K4Ta3O10 [I4/mmm] was studied in r²SCAN, where its rigidity modulus equals 67 GPa and its Young's modulus (Y) equals 169 GPa.